First-principles data

orthorhombic As2Ga3P (Cmc2_1, no. 36) by PET-OMat-S (machine-learned potential) => direction-averaged lattice contribution to the thermal conductivity at 300 K 24.69 W/(m K), isotropic average of the lattice thermal conductivity tensor at 300 K in the absence of isotopic disorder 25.15 W/(m K)
rocksalt barium monotelluride (Fm-3m, no. 225) by PBEsol => direction-averaged lattice contribution to the thermal conductivity at 300 K 8.084 W/(m K), isotropic average of the lattice thermal conductivity tensor at 300 K in the absence of isotopic disorder 8.311 W/(m K)
tetragonal AsB2Sb (P-4m2, no. 115), +4.5% shear strain between [100] and [001] by PET-OMat-S (machine-learned potential) => direction-averaged lattice contribution to the thermal conductivity at 300 K 235.1 W/(m K), lattice thermal conductivity perpendicular to the c axis at 300 K 267.2 W/(m K), κL along the c axis at 300 K 170.9 W/(m K), isotropic average of the lattice thermal conductivity tensor at 300 K in the absence of isotopic disorder 292.3 W/(m K)
Sr5CaO6 (C2/m) by PBEsol (remark: doubtful: two programs disagree under PBEsol) => direction-averaged lattice contribution to the thermal conductivity at 300 K 5.843 W/(m K), isotropic average of the lattice thermal conductivity tensor at 300 K in the absence of isotopic disorder 5.854 W/(m K)
LiRhS2 (P-3m1) by PBEsol (remark: doubtful: two programs disagree under PBEsol) => direction-averaged lattice contribution to the thermal conductivity at 300 K 11.70 W/(m K), lattice thermal conductivity perpendicular to the c axis at 300 K 16.50 W/(m K), κL along the c axis at 300 K 2.097 W/(m K), isotropic average of the lattice thermal conductivity tensor at 300 K in the absence of isotopic disorder 11.81 W/(m K)
CdZn2S2Se (I-4m2) by r²SCAN => direction-averaged lattice contribution to the thermal conductivity at 300 K 11.42 W/(m K), lattice thermal conductivity perpendicular to the c axis at 300 K 12.88 W/(m K), isotropic average of the lattice thermal conductivity tensor at 300 K in the absence of isotopic disorder 11.96 W/(m K)
cubic InBi (indium monobismuthide) (F-43m, no. 216) by r²SCAN => direction-averaged lattice contribution to the thermal conductivity at 300 K 8.300 W/(m K), isotropic average of the lattice thermal conductivity tensor at 300 K in the absence of isotopic disorder 8.306 W/(m K) [experimental value: InBi (P4/nmm): thermal conductivity 0.011 W/(cm K), or 1.1 W/(m K)]
tetragonal C2SiTi (P-4m2, no. 115), +0.8% uniaxial strain along [100] by PET-OMAD-S (machine-learned potential) => direction-averaged lattice contribution to the thermal conductivity at 300 K 89.09 W/(m K), lattice thermal conductivity perpendicular to the c axis at 300 K 104.1 W/(m K), κL along the c axis at 300 K 59.00 W/(m K), isotropic average of the lattice thermal conductivity tensor at 300 K in the absence of isotopic disorder 97.51 W/(m K)
tetragonal Mg2SeTe (I-42d, no. 122) by PET-OMat-S+D3(BJ) (machine-learned potential) => direction-averaged lattice contribution to the thermal conductivity at 300 K 6.640 W/(m K), lattice thermal conductivity perpendicular to the c axis at 300 K 6.680 W/(m K), κL along the c axis at 300 K 6.559 W/(m K), isotropic average of the lattice thermal conductivity tensor at 300 K in the absence of isotopic disorder 6.833 W/(m K)
tetragonal HfO8Si2Ti (I-4m2, no. 119) by PET-OMat-S (machine-learned potential) => direction-averaged lattice contribution to the thermal conductivity at 300 K 8.238 W/(m K), lattice thermal conductivity perpendicular to the c axis at 300 K 8.040 W/(m K), κL along the c axis at 300 K 8.635 W/(m K), isotropic average of the lattice thermal conductivity tensor at 300 K in the absence of isotopic disorder 8.283 W/(m K)
Zn4S3O (P-43m) by PET-OMAD-S (machine-learned potential) => direction-averaged lattice contribution to the thermal conductivity at 300 K 22.97 W/(m K), isotropic average of the lattice thermal conductivity tensor at 300 K in the absence of isotopic disorder 24.25 W/(m K)
trigonal Al2N3Sc (P3m1, no. 156) by PET-MAD-S 1.6+D3(BJ) (machine-learned potential) => direction-averaged lattice contribution to the thermal conductivity at 300 K 92.88 W/(m K), lattice thermal conductivity perpendicular to the c axis at 300 K 115.5 W/(m K), κL along the c axis at 300 K 47.74 W/(m K), isotropic average of the lattice thermal conductivity tensor at 300 K in the absence of isotopic disorder 92.95 W/(m K)
tetragonal ZnSiN2 (zinc silicon nitride) (I-42d, no. 122) by r²SCAN => direction-averaged lattice contribution to the thermal conductivity at 300 K 53.67 W/(m K), lattice thermal conductivity perpendicular to the c axis at 300 K 52.05 W/(m K), κL along the c axis at 300 K 56.90 W/(m K), isotropic average of the lattice thermal conductivity tensor at 300 K in the absence of isotopic disorder 56.39 W/(m K)
tetragonal BeCdSe2 (P-4m2, no. 115) by PET-OMat-S+D3(BJ) (machine-learned potential) => direction-averaged lattice contribution to the thermal conductivity at 300 K 10.09 W/(m K), lattice thermal conductivity perpendicular to the c axis at 300 K 11.45 W/(m K), κL along the c axis at 300 K 7.369 W/(m K), isotropic average of the lattice thermal conductivity tensor at 300 K in the absence of isotopic disorder 10.60 W/(m K)
K2NiF4-type dibarium stannate, +4.5% uniaxial strain along [100] by PET-MAD-S 1.6 (machine-learned potential) => direction-averaged lattice contribution to the thermal conductivity at 300 K 4.596 W/(m K), lattice thermal conductivity perpendicular to the c axis at 300 K 4.846 W/(m K), κL along the c axis at 300 K 4.097 W/(m K), isotropic average of the lattice thermal conductivity tensor at 300 K in the absence of isotopic disorder 4.616 W/(m K)
trigonal AlAsIn2P2 (P3m1, no. 156), -3% biaxial strain in the (0001) plane by PET-MAD-S 1.6 (machine-learned potential) => direction-averaged lattice contribution to the thermal conductivity at 300 K 32.33 W/(m K), lattice thermal conductivity perpendicular to the c axis at 300 K 34.84 W/(m K), κL along the c axis at 300 K 27.30 W/(m K), isotropic average of the lattice thermal conductivity tensor at 300 K in the absence of isotopic disorder 32.42 W/(m K)
hexagonal InGaO3 (P63/mmc), +0.8% biaxial strain in the (11-20) plane by PET-OMat-S (machine-learned potential) => direction-averaged lattice contribution to the thermal conductivity at 300 K 14.50 W/(m K), lattice thermal conductivity perpendicular to the c axis at 300 K 16.49 W/(m K), κL along the c axis at 300 K 10.51 W/(m K), isotropic average of the lattice thermal conductivity tensor at 300 K in the absence of isotopic disorder 14.56 W/(m K)
CdHgTe2 (P-4m2) by r²SCAN => direction-averaged lattice contribution to the thermal conductivity at 300 K 1.294 W/(m K), lattice thermal conductivity perpendicular to the c axis at 300 K 1.356 W/(m K), isotropic average of the lattice thermal conductivity tensor at 300 K in the absence of isotopic disorder 1.298 W/(m K)
orthorhombic HfO4Sn (Cmmm, no. 65) by PET-OMat-S (machine-learned potential) => direction-averaged lattice contribution to the thermal conductivity at 300 K 25.60 W/(m K), isotropic average of the lattice thermal conductivity tensor at 300 K in the absence of isotopic disorder 26.04 W/(m K)
rhombohedral AsGaInSb (R3m, no. 160) by PBEsol (remark: doubtful: two programs disagree under PBEsol; metallic, and in good metals electrons carry most of the heat; the lattice part leaves out scattering by electrons, so may be too high) => direction-averaged lattice contribution to the thermal conductivity at 300 K 8.015 W/(m K), lattice thermal conductivity perpendicular to the c axis at 300 K 8.229 W/(m K), κL along the c axis at 300 K 7.585 W/(m K), isotropic average of the lattice thermal conductivity tensor at 300 K in the absence of isotopic disorder 8.057 W/(m K)
wurtzite gallium(III) antimonide by PBEsol => direction-averaged lattice contribution to the thermal conductivity at 300 K 24.84 W/(m K), lattice thermal conductivity perpendicular to the c axis at 300 K 24.52 W/(m K), κL along the c axis at 300 K 25.49 W/(m K), isotropic average of the lattice thermal conductivity tensor at 300 K in the absence of isotopic disorder 25.38 W/(m K) [experimental value: GaSb (cubic, F-43m): thermal conductivity 0.33 W/(cm K) (300 K); GaSb (zincblende, F-43m): thermal conductivity 0.35 W/(cm K) (300 K), thermal conductivity 0.32 W/(cm K) (single crystal, 300 K)]
In2AlN3 (Cmc21) by PET-OMAD-S (machine-learned potential) => direction-averaged lattice contribution to the thermal conductivity at 300 K 42.37 W/(m K), isotropic average of the lattice thermal conductivity tensor at 300 K in the absence of isotopic disorder 42.66 W/(m K)
tetragonal BiIn2P (P-4m2, no. 115) by PBEsol => direction-averaged lattice contribution to the thermal conductivity at 300 K 4.280 W/(m K), lattice thermal conductivity perpendicular to the c axis at 300 K 4.653 W/(m K), κL along the c axis at 300 K 3.534 W/(m K), isotropic average of the lattice thermal conductivity tensor at 300 K in the absence of isotopic disorder 4.283 W/(m K)
dolomite-type B2BaO6Ti (R-3, no. 148) by r²SCAN (remark: doubtful) => direction-averaged lattice contribution to the thermal conductivity at 300 K 2.713 W/(m K), lattice thermal conductivity perpendicular to the c axis at 300 K 3.593 W/(m K), κL along the c axis at 300 K 0.954 W/(m K), isotropic average of the lattice thermal conductivity tensor at 300 K in the absence of isotopic disorder 2.733 W/(m K)
trigonal Al3GaN4 (P3m1, no. 156), +2.4% uniaxial strain along [0001] by PET-MAD-S 1.6 (machine-learned potential) => direction-averaged lattice contribution to the thermal conductivity at 300 K 131.7 W/(m K), lattice thermal conductivity perpendicular to the c axis at 300 K 160.5 W/(m K), κL along the c axis at 300 K 73.96 W/(m K), isotropic average of the lattice thermal conductivity tensor at 300 K in the absence of isotopic disorder 136.0 W/(m K)
gamma-dimagnesium silicate, +3% uniaxial strain along [111] by PET-MAD-S 1.6 (machine-learned potential) => direction-averaged lattice contribution to the thermal conductivity at 300 K 22.68 W/(m K), lattice thermal conductivity perpendicular to the c axis at 300 K 22.91 W/(m K), κL along the c axis at 300 K 22.22 W/(m K), isotropic average of the lattice thermal conductivity tensor at 300 K in the absence of isotopic disorder 23.22 W/(m K) [experimental value: unstrained Mg2SiO4 (forsterite, Pnma): thermal conductivity 3 W/(m K) (ceramic, 298 K), thermal conductivity 3.3 W/(m K) (ceramic), thermal conductivity 5.13 W/(m K) (295 K)]
chalcopyrite magnesium silicon diphosphide by PBEsol => direction-averaged lattice contribution to the thermal conductivity at 300 K 17.63 W/(m K), lattice thermal conductivity perpendicular to the c axis at 300 K 18.11 W/(m K), κL along the c axis at 300 K 16.67 W/(m K), isotropic average of the lattice thermal conductivity tensor at 300 K in the absence of isotopic disorder 17.98 W/(m K)
monoclinic SrO2 (strontium dioxide) (C2/c, no. 15), -1.5% biaxial strain in the (001) plane by PET-OMat-S (machine-learned potential) => direction-averaged lattice contribution to the thermal conductivity at 300 K 5.191 W/(m K), isotropic average of the lattice thermal conductivity tensor at 300 K in the absence of isotopic disorder 5.201 W/(m K)
SnSi3 (P-4m2), at 1 GPa by PET-MAD-S 1.6 (machine-learned potential) => direction-averaged lattice contribution to the thermal conductivity at 300 K 59.91 W/(m K), lattice thermal conductivity perpendicular to the c axis at 300 K 65.22 W/(m K), κL along the c axis at 300 K 49.28 W/(m K), isotropic average of the lattice thermal conductivity tensor at 300 K in the absence of isotopic disorder 66.77 W/(m K)
trigonal AlGaInN3 (P3m1, no. 156), at 10 GPa by PET-MAD-S 1.6+D3(BJ) (machine-learned potential) => direction-averaged lattice contribution to the thermal conductivity at 300 K 80.91 W/(m K), lattice thermal conductivity perpendicular to the c axis at 300 K 97.15 W/(m K), κL along the c axis at 300 K 48.42 W/(m K), isotropic average of the lattice thermal conductivity tensor at 300 K in the absence of isotopic disorder 83.90 W/(m K)
tetragonal CuAlS2 (copper aluminium disulphide) (P-4m2, no. 115), at 6 GPa by PET-MAD-S 1.6+D3(BJ) (machine-learned potential) => direction-averaged lattice contribution to the thermal conductivity at 300 K 7.574 W/(m K), lattice thermal conductivity perpendicular to the c axis at 300 K 8.558 W/(m K), κL along the c axis at 300 K 5.604 W/(m K), isotropic average of the lattice thermal conductivity tensor at 300 K in the absence of isotopic disorder 7.640 W/(m K)
orthorhombic As3Ga6P2Sb (Pmm2, no. 25) by PET-OMAD-S+D3(BJ) (machine-learned potential) => direction-averaged lattice contribution to the thermal conductivity at 300 K 16.13 W/(m K), isotropic average of the lattice thermal conductivity tensor at 300 K in the absence of isotopic disorder 16.37 W/(m K)